{"compound": "CsCl-type HgLi", "space_group": "Pm-3m, #221", "system": "under uniaxial strain of -0.75% in the [110] direction", "method": "DFT (PBEsol)", "electronic density of states near the Fermi level (within about 0.2 eV) [states/eV per atom]": 0.297, "average vF [10⁵ m/s]": 12.18, "E(ε) − E(0) [meV/atom]": 0.125, "longitudinal stress in uniaxial tension (+) or compression (−) [GPa]": -0.192}
{"compound": "HfZrO4", "space_group": "P-4m2", "method": "WC", "remark": "doubtful", "orientationally averaged effective hole mass (harmonic average) [m_e]": 1.598}
{"compound": "AlMn2O4", "space_group": "Imma, #74", "method": "CHGNet 0.3.0 (machine-learned potential)", "remark": "without LO-TO splitting", "highest phonon wavenumber at q = 0 (without LO–TO splitting) [cm^-1]": 542}
{"compound": "Al2GaN3", "space_group": "P3m1, #156", "system": "33% unlike-species pairs, P3m1 ordering", "method": "DFT (PBEsol)", "mean atomic volume [A^3/atom]": 11}